Relaxed structures from a DFT study of an O vacancy near the interface of HfO2/SiO2 on Si0.5Ge0.5(001) strained to Si

They can include metastable forms and reference structures, such as a clean host or a free molecule. Learned potentials proposed many of the starting structures, and made any amorphous part.

A reaction's end (Ge40H5Hf33O129Si82, charge +1), relaxed in HSE06:
289
Lattice="10.8885 0 0 0 10.8885 0 1.0953 -0.3708 38.3968" pbc="T T T"
O 2.843 2.727 0.04
O 8.305 8.113 0.09
Si 9.457 9.252 0.149
Si 4.027 3.838 0.172
Si 1.962 7.041 0.242
Si 4.024 9.428 0.234
Si 1.592 1.717 0.276
Si 7.474 1.791 0.438
Si 7.206 6.953 0.352
Si 9.1 3.598 0.452
Si 0.195 8.086 1.444
Si 2.825 0.078 1.505
Ge 5.589 8.209 1.532
Si 8.468 0.025 1.573
Si 5.636 2.73 1.554
Si 3.016 5.472 1.575
Ge 0.06 2.776 1.676
Si 8.296 5.395 1.689
Si 4.243 1.364 2.917
Si 9.751 6.772 2.939
Ge 1.53 9.498 2.885
Ge 7.003 9.586 2.942
Ge 1.539 4.182 2.974
Ge 4.305 6.824 3.029
Ge 9.739 1.302 3.111
Ge 6.916 4.073 3.07
Si 5.57 0.006 4.344
Si 2.9 2.729 4.301
Si 8.372 8.153 4.291
Si 8.348 2.72 4.417
Si 0.155 5.471 4.407
Si 2.911 8.209 4.354
Ge 5.62 5.47 4.498
Ge 0.247 10.821 4.45
Ge 6.967 1.341 5.755
Ge 1.6 1.396 5.802
Ge 4.171 4.075 5.796
Si 9.709 4.082 5.789
Ge 1.558 6.83 5.753
Ge 7.054 6.861 5.824
Si 4.259 9.537 5.774
Ge 9.66 9.488 5.785
Si 2.94 0.005 7.187
Si 8.343 0.012 7.166
Ge 5.602 2.721 7.173
Si 11.043 2.717 7.182
Si 8.384 5.434 7.192
Si 2.886 5.489 7.189
Ge 11.059 8.15 7.204
Si 5.6 8.184 7.186
Ge 4.254 1.372 8.626
Si 9.683 1.352 8.562
Ge 1.542 4.1 8.563
Ge 6.983 4.096 8.592
Si 4.258 6.804 8.573
Ge 9.686 6.795 8.64
Ge 1.552 9.549 8.595
Ge 7.01 9.532 8.574
Ge 5.67 0.018 10.024
Si 10.99 -0.024 9.956
Si 8.328 2.684 9.961
Si 2.933 2.801 9.984
Si 5.578 5.439 9.976
Ge 11.072 5.431 10.046
Si 2.932 8.163 9.962
Si 8.347 8.193 10.02
Ge 1.537 1.363 11.225
Si 4.287 4.11 11.435
Ge 9.616 4.057 11.39
Ge 1.578 6.85 11.418
Ge 6.956 6.796 11.365
Ge 4.282 9.515 11.39
Si 9.671 9.534 11.432
Ge 7.023 1.38 11.497
Si 2.917 0.083 12.633
Ge 11.034 2.634 12.688
Si 2.956 5.494 12.805
Si 8.288 5.461 12.788
Si 11.046 8.194 12.79
Si 8.333 -0.061 12.908
Si 5.597 2.735 12.867
Ge 5.648 8.155 12.88
Ge 1.536 4.065 14.008
Ge 1.606 9.613 14.029
Si 9.694 6.791 14.133
Si 4.226 1.305 14.151
Ge 9.738 1.284 14.238
Ge 6.994 4.087 14.29
Ge 4.158 6.909 14.361
Ge 6.97 9.522 14.45
Si 2.628 2.506 15.365
Si 10.889 5.211 15.351
Si 0.534 0.205 15.498
Si 8.712 2.952 15.511
Si 5.027 10.443 15.533
Si 5.771 5.704 15.564
Si 3.229 8.808 15.552
H 7.046 6.8 15.729
Si 8.298 7.883 15.701
O 1.557 1.403 15.916
O 9.798 4.108 15.936
H 0.734 5.879 16.444
O 3.108 3.308 16.693
O 8.187 2.182 16.84
H 5.304 0.031 16.916
O 11.158 10.283 16.892
O 2.448 8.701 17.009
O 5.338 5.591 17.111
O 8.791 7.914 17.258
Si 1.24 9.401 17.869
Si 2.644 3.392 18.249
O 6.538 3.589 18.181
Si 7.898 2.72 18.345
O 10.07 5.887 18.333
O 1.126 4 18.367
Si 5.404 4.694 18.469
Si 9.76 7.457 18.527
O 11.152 8.271 18.482
O 9.284 3.45 18.794
O 2.72 1.922 18.889
O 3.892 4.255 18.864
Si 10.558 4.471 18.984
O 1.924 10.297 19.019
O 7.447 1.531 19.306
O 6.007 5.58 19.66
Si 2.09 0.797 19.859
O 9.001 7.731 19.946
O 0.603 1.336 20.233
O 6.706 10.08 20.303
O 10.771 4.703 20.547
Si 7.564 0.554 20.585
O 9.169 0.297 20.722
O 2.967 0.601 21.186
Si 6.433 5.193 21.181
Si 10.416 1.058 21.385
O 7.87 4.524 21.42
Si 9.225 7.994 21.547
Hf 6.034 8.815 21.651
O 5.315 4.168 21.778
O 6.43 6.672 21.857
O 10.412 8.94 21.881
O 7.124 1.199 21.983
O 3.289 5.768 21.997
O 10.058 2.429 22.24
Hf 9.758 4.477 22.177
O 4.188 8.233 22.169
O 9.346 6.583 22.389
O 7.901 8.582 22.377
O 2.894 3.156 22.505
Si 3.922 4.382 22.538
O 1.597 7.713 22.466
O 11.045 0.278 22.656
Si 3.059 7.203 22.692
O 5.433 10.279 22.915
Hf 3.179 1.045 23.114
Hf 0.73 9.238 23.439
O 11.321 4.823 23.482
O 2.621 9.967 23.599
Hf 7.622 6.662 23.68
Hf 6.617 0.857 23.876
O 4.931 1.952 23.912
O 1.614 1.823 24.038
O 3.873 4.619 24.186
O 6.512 5.031 24.152
Hf 10.468 1.545 24.291
O 8.44 1.996 24.341
O 8.896 4.882 24.276
O 3.393 7.235 24.362
O 5.917 7.635 24.373
Hf 1.878 3.835 24.512
Hf 4.471 9.215 24.472
O 11.505 7.835 24.976
Hf 10.466 6.042 25.075
O 8.78 7.46 25.124
O 10.675 10.611 25.059
O 6.255 10.167 25.231
Hf 7.533 3.622 25.349
Hf 5.08 5.935 25.32
O 3.745 0.337 25.387
O 11.042 3.074 25.586
O 1.417 5.492 25.791
O 6.611 1.689 25.867
Hf 4.575 2.199 26.046
O 2.749 3.009 26.219
O 5.619 4.02 26.252
Hf 2.192 7.326 26.342
O 3.744 8.785 26.362
O 6.741 6.273 26.65
O 3.793 6.042 26.835
O 9.828 6.003 26.945
O 8.642 9.777 26.857
Hf 6.857 -0.242 27.099
Hf 8.339 7.591 27.126
Hf 10.562 10.434 27.119
O 1.491 0.779 27.18
O 8.022 3.761 27.24
O 1.313 9.125 27.2
Hf 3.05 10.479 27.247
O 9.964 1.464 27.367
Hf 0.97 2.716 27.496
O 4.727 0.896 27.674
O 6.546 8.819 27.893
Hf 6.547 4.925 28.227
O 1.979 6.908 28.395
O 10.007 7.939 28.36
O 7.297 1.144 28.516
O 10.421 3.918 28.533
O 2.28 3.788 28.646
Hf 8.908 2.502 28.711
O 4.947 3.677 28.784
Hf 3.412 5.474 28.82
O 8.059 6.181 28.876
Hf 9.991 5.86 29.086
O 5.254 6.396 29.172
O 2.802 9.725 29.203
O 10.659 10.334 29.196
Hf 0.866 8.514 29.308
Hf 5.633 1.889 29.535
O 0.959 1.871 29.681
O 7.334 3.471 29.738
Hf 5.807 8.332 29.724
O 5.442 10.481 29.97
O 3.769 1.511 30.226
O 11.104 6.937 30.444
Hf 2.393 2.972 30.53
O 9.304 1.875 30.597
O 2.935 5.107 30.702
O 7.416 8.211 30.707
Hf 3.649 10.369 30.849
Hf 10.929 0.488 30.911
O 9.577 4.652 31.083
O 4.449 8.482 31.223
O 0.932 9.36 31.214
O 5.89 2.5 31.575
Hf 7.965 3.241 31.73
O 1.982 0.85 31.926
O 1.101 3.69 31.985
Si 10.621 4.495 32.295
Si 7.751 8.407 32.273
O 3.544 3.389 32.389
O 7.112 4.921 32.422
O 9.209 7.844 32.533
Hf 11.197 7.865 32.473
O 9.915 0.097 32.603
O 2.435 7.216 32.589
O 7.502 9.951 32.648
Si 4.863 2.6 32.842
Hf 2.554 5.19 32.782
O 11.278 5.81 32.944
O 7.849 1.706 32.962
O 3.252 9.842 33.021
O 6.545 7.59 33.088
O 4.285 1.122 33.209
Si 8.447 0.246 33.251
Si 2.779 0.474 33.314
O 4.769 5.954 33.273
Hf 4.096 7.955 33.288
O 9.817 3.576 33.4
Si 6.416 5.941 33.425
O 5.455 3.311 34.185
O 11.219 8.706 34.272
O 1.953 0.776 34.63
O 2.476 5.206 34.744
O 7.221 5.843 34.841
O 8.299 0.063 34.874
Si 10.021 3.422 35.058
O 3.46 7.618 35.147
O 11.541 2.868 35.421
O 8.827 2.497 35.59
O 9.671 4.899 35.595
O 9.299 7.449 35.595
O 3.515 2.518 35.673
Si 5.138 2.78 35.707
Si 10.792 8.126 35.703
O 6.228 1.561 35.834
Si 1.986 1.936 35.768
Si 8.525 6.044 35.796
Si 2.484 6.455 35.762
Si 7.839 1.237 35.877
O 11.87 6.982 36.069
O 5.464 3.764 36.971
O 10.838 9.196 36.96
O 1.9 1.223 37.222
O 2.904 5.881 37.228
O 7.914 5.949 37.299
O 8.151 0.781 37.386
H 5.722 9.606 37.389
H 10.666 3.648 37.518
O 3.988 7.949 38.236

A reaction's end (Ge40H5Hf33O129Si82, charge +1), relaxed in HSE06:
289
Lattice="10.8885 0 0 0 10.8885 0 1.0953 -0.3708 38.3968" pbc="T T T"
O 2.845 2.72 0.034
O 8.308 8.104 0.085
Si 4.028 3.832 0.174
Si 1.963 7.035 0.245
Si 9.458 9.246 0.154
Si 4.024 9.421 0.236
Si 1.593 1.712 0.276
Si 7.474 1.785 0.441
Si 7.207 6.948 0.354
Si 9.1 3.591 0.454
Si 0.195 8.079 1.449
Si 2.825 0.071 1.506
Ge 5.59 8.203 1.533
Si 8.467 0.018 1.577
Si 5.636 2.723 1.558
Si 3.016 5.465 1.578
Ge 0.062 2.77 1.677
Si 8.296 5.388 1.69
Si 4.243 1.356 2.92
Si 9.751 6.763 2.943
Ge 1.532 9.491 2.889
Ge 7.003 9.577 2.947
Ge 1.539 4.174 2.977
Ge 4.308 6.817 3.032
Ge 9.741 1.294 3.113
Ge 6.919 4.066 3.073
Si 5.57 -0.002 4.348
Si 2.901 2.72 4.304
Si 8.37 8.142 4.295
Si 8.35 2.712 4.421
Si 0.156 5.463 4.411
Si 2.914 8.201 4.359
Ge 5.625 5.464 4.502
Ge 0.248 10.814 4.454
Ge 6.968 1.332 5.758
Ge 1.602 1.387 5.81
Ge 4.174 4.069 5.794
Si 9.711 4.072 5.795
Ge 1.558 6.822 5.756
Ge 7.057 6.853 5.836
Si 4.26 9.528 5.78
Ge 9.66 9.478 5.784
Si 2.942 -0.005 7.196
Si 8.344 0 7.167
Ge 5.604 2.717 7.173
Si 11.044 2.708 7.19
Si 8.39 5.424 7.204
Si 2.889 5.479 7.19
Ge 11.058 8.142 7.205
Si 5.6 8.177 7.197
Si 9.683 1.335 8.565
Ge 4.26 1.367 8.627
Ge 1.549 4.091 8.569
Ge 6.984 4.084 8.598
Si 4.254 6.793 8.58
Ge 1.548 9.538 8.599
Ge 7.015 9.524 8.584
Ge 9.697 6.786 8.65
Ge 5.679 0.024 10.029
Si 10.987 -0.038 9.965
Si 8.326 2.663 9.963
Si 2.939 2.791 9.99
Si 5.578 5.43 9.98
Si 2.92 8.148 9.969
Si 8.35 8.179 10.028
Ge 11.095 5.429 10.058
Ge 1.539 1.351 11.228
Ge 9.625 4.042 11.368
Si 4.292 4.101 11.444
Ge 6.955 6.783 11.371
Ge 4.274 9.517 11.368
Si 9.671 9.519 11.445
Ge 7.029 1.372 11.524
Ge 1.587 6.844 11.461
Si 2.916 0.068 12.634
Ge 11.039 2.631 12.68
Si 8.305 5.435 12.769
Si 2.992 5.49 12.84
Si 11.017 8.167 12.826
Si 8.325 -0.092 12.929
Si 5.603 2.741 12.888
Ge 5.65 8.185 12.855
Ge 1.531 4.071 14.005
Ge 1.612 9.585 14.03
Si 4.229 1.295 14.148
Ge 9.749 1.268 14.222
Si 9.623 6.783 14.164
Ge 7.005 4.102 14.309
Ge 4.256 6.889 14.384
Ge 6.985 9.462 14.479
Si 2.626 2.502 15.346
Si 10.87 5.211 15.342
Si 0.546 0.2 15.487
Si 8.729 2.936 15.496
Si 6.186 6.016 15.503
Si 5.041 10.433 15.524
Si 3.243 8.795 15.552
Si 8.047 7.631 15.739
O 1.561 1.404 15.917
O 9.82 4.077 15.952
H 0.725 5.879 16.432
O 3.111 3.303 16.685
O 8.21 2.151 16.831
H 5.304 0.026 16.91
O 11.163 10.293 16.887
O 2.443 8.676 17.015
O 5.308 5.689 17.135
H 4.443 6.118 17.061
O 8.673 7.806 17.27
Si 1.217 9.383 17.856
O 6.575 3.655 18.047
Si 2.633 3.356 18.231
Si 7.909 2.724 18.311
O 10.072 5.867 18.335
O 1.132 3.982 18.372
O 11.093 8.264 18.435
Si 5.421 4.651 18.505
Si 9.705 7.433 18.494
O 9.284 3.437 18.799
O 3.896 4.251 18.829
O 2.733 1.9 18.89
Si 10.56 4.46 18.982
O 1.898 10.27 19.024
O 7.367 1.609 19.318
O 6.024 5.538 19.676
Si 2.082 0.772 19.856
O 8.979 7.713 19.937
O 0.606 1.338 20.232
O 6.69 10.115 20.301
O 10.777 4.689 20.545
Si 7.537 0.598 20.575
O 9.146 0.354 20.678
O 2.961 0.589 21.185
Si 6.442 5.188 21.216
Si 10.403 1.074 21.372
O 7.874 4.517 21.439
Si 9.224 7.993 21.528
Hf 6.036 8.839 21.65
O 5.311 4.164 21.785
O 10.413 8.941 21.85
O 6.431 6.679 21.851
O 7.114 1.222 21.987
O 3.296 5.774 21.988
O 4.19 8.239 22.137
O 10.06 2.44 22.238
Hf 9.77 4.487 22.18
O 9.347 6.591 22.386
O 7.904 8.59 22.366
O 2.892 3.161 22.503
Si 3.917 4.388 22.542
O 1.6 7.718 22.451
O 11.008 0.276 22.645
Si 3.064 7.214 22.678
O 5.424 10.294 22.915
Hf 3.181 1.046 23.111
Hf 0.723 9.239 23.422
O 11.326 4.834 23.482
O 2.615 9.97 23.593
Hf 7.628 6.681 23.68
Hf 6.614 0.869 23.881
O 4.928 1.962 23.915
O 1.608 1.82 24.024
O 6.513 5.047 24.139
O 3.866 4.63 24.185
Hf 10.463 1.546 24.286
O 8.437 2.005 24.338
O 8.898 4.894 24.279
O 3.398 7.248 24.348
O 5.919 7.651 24.365
Hf 1.875 3.834 24.513
Hf 4.467 9.228 24.476
O 11.509 7.839 24.963
Hf 10.468 6.05 25.077
O 8.784 7.473 25.124
O 10.674 10.613 25.054
O 6.255 10.175 25.229
Hf 7.533 3.634 25.343
Hf 5.082 5.946 25.313
O 3.745 0.339 25.38
O 11.043 3.075 25.581
O 1.418 5.496 25.791
O 6.611 1.697 25.867
Hf 4.576 2.206 26.048
O 2.748 3.01 26.215
O 5.617 4.029 26.238
Hf 2.193 7.332 26.337
O 3.745 8.789 26.36
O 6.743 6.278 26.642
O 3.795 6.05 26.826
O 9.83 6.011 26.945
O 8.641 9.783 26.857
Hf 6.854 -0.238 27.101
Hf 8.339 7.599 27.128
Hf 10.562 10.439 27.115
O 1.491 0.783 27.175
O 8.021 3.768 27.235
O 1.312 9.127 27.196
Hf 3.047 10.482 27.247
O 9.964 1.469 27.364
Hf 0.968 2.719 27.496
O 4.727 0.895 27.669
O 6.546 8.821 27.891
Hf 6.548 4.93 28.222
O 1.981 6.914 28.389
O 10.004 7.944 28.362
O 7.297 1.149 28.515
O 10.42 3.923 28.529
O 2.281 3.792 28.641
Hf 8.907 2.507 28.709
O 4.949 3.676 28.769
Hf 3.41 5.479 28.814
O 8.056 6.186 28.872
Hf 9.989 5.863 29.088
O 5.253 6.398 29.165
O 2.8 9.731 29.201
O 10.661 10.339 29.191
Hf 0.864 8.518 29.307
Hf 5.634 1.894 29.534
O 0.959 1.876 29.675
O 7.334 3.478 29.735
Hf 5.806 8.334 29.723
O 5.443 10.485 29.966
O 3.77 1.516 30.22
O 11.107 6.938 30.439
Hf 2.393 2.977 30.527
O 9.306 1.881 30.592
O 2.94 5.109 30.696
O 7.414 8.211 30.706
Hf 3.652 10.373 30.848
Hf 10.929 0.491 30.909
O 9.577 4.658 31.08
O 4.448 8.486 31.219
O 0.928 9.363 31.212
O 5.889 2.506 31.571
Hf 7.965 3.246 31.73
O 1.982 0.853 31.92
O 1.101 3.696 31.98
Si 10.621 4.499 32.293
Si 7.751 8.408 32.271
O 3.544 3.391 32.386
O 7.111 4.925 32.42
O 9.209 7.846 32.528
Hf 11.197 7.869 32.477
O 9.915 0.101 32.598
O 2.436 7.219 32.587
O 7.503 9.953 32.643
Si 4.863 2.603 32.84
Hf 2.555 5.193 32.782
O 11.279 5.814 32.942
O 7.848 1.707 32.954
O 3.25 9.844 33.016
O 6.544 7.593 33.088
Si 8.447 0.249 33.248
O 4.285 1.122 33.197
Si 2.778 0.477 33.311
O 4.769 5.957 33.27
Hf 4.095 7.958 33.291
O 9.816 3.579 33.396
Si 6.416 5.943 33.425
O 5.455 3.311 34.184
O 11.216 8.709 34.273
O 1.952 0.778 34.625
O 2.478 5.208 34.74
O 7.22 5.844 34.84
O 8.299 0.065 34.87
Si 10.021 3.422 35.057
O 3.458 7.617 35.145
O 11.542 2.869 35.415
O 8.826 2.497 35.584
O 9.671 4.9 35.59
O 9.297 7.449 35.591
O 3.515 2.518 35.667
Si 5.138 2.779 35.708
Si 10.79 8.126 35.705
O 6.229 1.56 35.829
Si 1.986 1.935 35.768
Si 8.524 6.043 35.797
Si 2.484 6.454 35.764
Si 7.839 1.236 35.878
O 11.868 6.98 36.061
O 5.465 3.761 36.972
O 10.839 9.193 36.962
O 1.901 1.221 37.219
O 2.901 5.879 37.228
O 7.914 5.946 37.299
O 8.153 0.779 37.384
H 5.72 9.599 37.39
H 10.662 3.636 37.516
O 3.989 7.941 38.235
